Experiment gives MgS (Fm-3m) a bulk modulus of 78.9 GPa. Within DFT-PBE, zinc blende magnesium monosulfide is found to have a bulk modulus K of 56 GPa.
IrCS4 [P21/c] was studied in PET-MAD-S 1.6 (machine-learned potential), where its atomic volume equals 18.1 A^3/atom.
Within DFT (r2SCAN), monoclinic Li4Mn3ZnO8 [C2/m, no. 12] is found to have a magnetization M of 0.69 μB/atom.
trigonal NbMoN2 [P-3m1, no. 164] (ε_[0001] = -3%, uniaxial) was studied in DFT (r2SCAN), where its atomic volume equals 10.3 A^3/atom.